DFT results

Calculations on the removal of one surface atom as SiCl4(g) on rearranged form of α-cristobalite SiO2(101) with NH2, after replacing 4.9 NH2 per nm² by Cl (A = 1.63 nm² per surface cell) with RPBE//r2SCAN+rVV10 (remark: not checked against measurements; an upper bound; the surface is metastable, as it has a lower form) yield a lowest removal energy found among the sites, with any ligands supplied by the surface of 11.17 eV.
With HSE, we obtain for Nb on W's site in free-standing monolayer WSe2 (2H) under 2% biaxial compression (remark: such sites, shapes and spins missed their lab check) a N_↑ − N_↓ (q = 0) of 1 Bohr magnetons, a separation between the Nb atom and its closest neighbour, Se, for q = 0 of 2.55 Å, a Q_B(Nb) at q = 0 of 1.47 e, a N_↑ − N_↓ (q = -1) of 0.0 Bohr magnetons, a separation between the Nb atom and its closest neighbour, Se, for q = -1 of 2.55 Å and a Q_B(Nb) at q = -1 of 1.46 e.